At the DFT (r2SCAN) level, orthorhombic V$_3$In$_2$Sn$_5$ (space group Cmmm, #65) shows a density of 7.21 g/cm³, an energy above competing phases of 36 meV/atom, a cohesive energy of 3.56 eV/atom and a states at Fermi level of 0.41 per eV per atom. At the DFT (r2SCAN) level, CeCoC (space group P21/c) shows a density of 7.95 g/cm³, an energy above competing phases of 76 meV/atom, a cohesive energy of 5.64 eV/atom and a states at Fermi level of 0.64 per eV per atom. According to DFT (r2SCAN), trigonal PtRh$_3$Te$_8$ (space group P$\bar{3}$m1, #164) has a density of 8.48 g/cm³, an energy above competing phases of 17 meV/atom, a cohesive energy of 3.79 eV/atom and a states at Fermi level of 0.45 per eV per atom. According to DFT (r2SCAN), trigonal Sn$_3$Si$_3$Bi (space group P3, #143) has a density of 5.24 g/cm³, an energy above competing phases of 70 meV/atom, a cohesive energy of 3.65 eV/atom and a states at Fermi level of 0.03 per eV per atom. According to DFT (r2SCAN), orthorhombic Ba$_2$TaO$_5$ (space group Pnma, #62) has a density of 7.14 g/cm³, an energy above competing phases of 7 meV/atom and a cohesive energy of 6.33 eV/atom. According to DFT (r2SCAN), monoclinic BaMn$_3$Se$_4$ (space group Cm, #8) has a density of 4.73 g/cm³, an energy above competing phases of 38 meV/atom and a cohesive energy of 4.01 eV/atom. At the DFT (r2SCAN) level, orthorhombic BaY$_3$Si$_2$ (space group Imm2, #44) shows a density of 3.78 g/cm³, an energy above competing phases of 241 meV/atom, a cohesive energy of 4.39 eV/atom and a states at Fermi level of 0.58 per eV per atom. According to DFT (r2SCAN), MgNb3Mn3Be5 (space group P3m1) has a density of 5.65 g/cm³, an energy above competing phases of 138 meV/atom, a cohesive energy of 4.16 eV/atom and a states at Fermi level of 0.59 per eV per atom. At the r2SCAN+rVV10 level, PdGa2Te4 (space group C2/m) (no spin) shows a density of 6.25 g/cm³, a cohesive energy of 3.31 eV/atom and a states at Fermi level of 0.165 per eV per atom. At the DFT (r2SCAN) level, monoclinic ThAu$_2$P$_2$ (space group C2/m, #12) shows a density of 11.03 g/cm³, a cohesive energy of 4.66 eV/atom and a states at Fermi level of 0.029 per eV per atom. According to DFT (r2SCAN), Ba3NF3 (space group P21/m) has a density of 5.02 g/cm³, an energy above competing phases of 41 meV/atom and a cohesive energy of 4.81 eV/atom. According to r2SCAN+U, tetragonal MnPd$_2$F$_6$ (space group P4$_2$/mnm, #136) has a density of 5.13 g/cm³ and an energy above competing phases of 12 meV/atom.